## decomposition of adsorbed Zn(C2H5)2 to adsorbed Zn(C2H5) and C2H5 over the iridium (111) surface with 4.8 preadsorbed C2H5 per square nanometer, 1.03 nm² of surface per periodic cell
harmonic transition-state theory on rev-vdW-DF2 results
remark: this method missed its lab check on clean surfaces' barriers; it may split as it lands; may be too fast, as any rise to the separated fragments isn't counted
log10 of the forward rate constant in s⁻¹ (200 °C): 11.6
log10 of the forward rate constant in s⁻¹ (300 °C): 11.7
log10 of the forward rate constant in s⁻¹ (400 °C): 11.8